compound  symmetry  case  observed  functional  remark  maximum site-projected spin moment [μB]
Cr2S3  R-3  -  ordered moment = 1.36 μB (β, for Cr, 4.2 K, Cr II site)  SCAN  -  2.752
L12 Fe3Ge (111)  -  6.2-Å-thick slab  -  PBEsol  -  2.312
NdB4C2  P4/mmm  -  -  LDA  -  3.101
CsCrS2  R-3m  -  -  r2SCAN  -  2.884
perovskite KNiF3  Pm-3m  -  ordered moment = 2.2 μB (perovskite, for Ni)  LDA+U  -  1.722
ordered Mg0.5Zn0.5WO4  P2  O-site Cl (site 4 of 4), substituted fraction x = 1/16  -  PBE  doubtful  0.303
GaAl2PAs2  P3m1  neutral missing Ga atom, 24-atom simulation cell  -  r2SCAN  -  0.216
LiSrIn3P4  P-43m  In-site Cd, Cd doping level: 16.7%  -  PBEsol  -  0.083
GdSb  Fm-3m  neutral missing Sb atom, 32-atom simulation cell  -  r2SCAN  -  7.094
NiZn  -  (110)-oriented film, thickness ≈ 8 Å, Pt substituted for the outermost Zn  -  BLYP  -  0.172
Rb2MoAgCl6  Fm-3m  neutral missing Rb atom, 30-atom simulation cell  -  vdW-DF-C09  -  2.303
Sr2ZrMnO6  P4/mmm  -  -  PBEsol  not the ground state  2.694